Formula & Space group & System & Functional & Result \\
\hline
Ti2N2O & Cmc21 & - & SevenNet-0 (machine-learned potential) & volume 16.5 Å³/atom \\
Zn$_{7}$Ru$_{9}$Sb$_{8}$ & Fm-3m & In atom occupying a Zn lattice site (8-fold site), 1-in-7 replacement & DFT (r2SCAN) & density of states within about 0.4 eV of the Fermi level 0.464 states/eV per atom \\